Task: estimate the PBE+D3 result for nitrogen incorporated on the oxygen sublattice (N_O) (site 3 of 3) in ZnMg4O5 [R-3m] (on 1 of 20 sublattice sites).
Answer: net spin moment of the cell 1 μB and largest spin moment on one atom 0.554 μB

Q: What does PBE+D2 give for a neutral scandium monovacancy (V_Sc) (site 2 of 3) in Ga2InSc3N6 [Cm] (24 atoms/cell) (remark: doubtful: the moment doesn't fit the electron count, so bands are partly filled on this k-mesh)?
A: The net spin moment of the cell is 1.654 μB and the largest spin moment on one atom is 0.345 μB.

Task: estimate the DFT-PBEsol result for sulfur incorporated on the phosphorus sublattice (S_P) in SnNaP [Cmc21] (ε_biaxial = +1%, strain plane (10-10) in the ordered-cell basis, doping level 1/8) (remark: doubtful).
Answer: net spin moment of the cell 0.104 μB and largest spin moment on one atom 0.011 μB

Q: What does DFT-PBEsol give for a neutral Zn vacancy in MgZnSSe [P3m1] (36-atom cell) (remark: doubtful: the moment doesn't fit the electron count, so bands are partly filled on this k-mesh)?
A: The net spin moment of the cell is 0.506 μB and the largest spin moment on one atom is 0.059 μB.